compound  case  functional  remark  out-of-plane polarization in the film's middle as a share of the bulk's [%]
short-circuited W(110)/Hf₀.₅Zr₀.₅O₂(001)/W(110) capacitor with a polar Pca2_1 film  8 cation monolayers of ordered alloy, misfit taken up by straining the bcc W, abrupt interfaces, no domain walls, 1/2 ML of O added at the top interface (ML = one per outermost cation), upward polarization referred to cubic fluorite  r2SCAN+rVV10  not checked against measurements  99